First-principles data

With LDA, we obtain for tetragonal AlAsO₄ [I4̄, #82] (uniaxially strained by -3% along [001]) a calculated bandgap energy of 4.36 eV. Calculations on orthorhombic NbGeO₄ [Cmmm, #65] with MACE-MPA-0 (machine-learned potential) yield a G_VRH of 93.12 GPa, an isotropic Young's modulus in the Voigt–Reuss–Hill (VRH) scheme of 240.1 GPa, a Poisson's ratio (Hill) of 0.289, a longitudinal wave velocity of the polycrystalline aggregate of 7.421 km/s, a v_t (polycrystal) of 4.041 km/s and a θ_D from elastic constants of 600.9 K. With AM05, we obtain for a 2D form of SnZrSe₄ a N(E) within ~0.2 eV of E_F of 0.216 states/eV per atom. Calculations on monoclinic AlScRb₆O₆ [Cm, #8] with SevenNet-l3i5 (machine-learned potential) yield a lowest zone-center optical phonon frequency (negative if imaginary) of 32.76 cm-1. Calculations on LiAgCl2 [P4/mmm] with PET-OMat-S (machine-learned potential) yield a ΔH_f of -1.05 eV per atom. With r²SCAN, we obtain for hexagonal Mo₃WS₈ [P6̄m2, #187] ((0001) biaxial strain, ε = -1%) a calculated bandgap energy of 0.92 eV. Calculations on orthorhombic ZnCd₂NiMg₂ [F222, #22] (uniaxially strained by +1% along [100]) with r²SCAN yield a calculated bandgap energy of 0.00 eV. With PBE, we obtain for monoclinic ScLuO₃ [P2/m, #10] an electron effective mass m* of 1.02 m_0. With r²SCAN, we obtain for tetragonal AlLiCs₂I₆ [P4/mmm, #123] (remark: doubtful: it includes the strain energy of another functional's geometry) a ΔH_f of -1.36 eV per atom. With r²SCAN, we obtain for pyrochlore Zr₂Y₂O₇ ((001) biaxial strain, ε = -2.4%) (remark: doubtful) an orientationally averaged effective hole mass (harmonic average) of 0.845 m_0. Calculations on monoclinic GaAlNP [Pm, #6] (applied [001]–[100] shear of +0.75%) with PET-OMat-S (machine-learned potential) (remark: without LO-TO splitting) yield a highest-frequency Γ mode without LO–TO splitting of 669 cm-1. With PBEsol, we obtain for monoclinic Ga₂In₄P₃As₃ [Cm, #8] a ΔH_f of -0.23 eV per atom.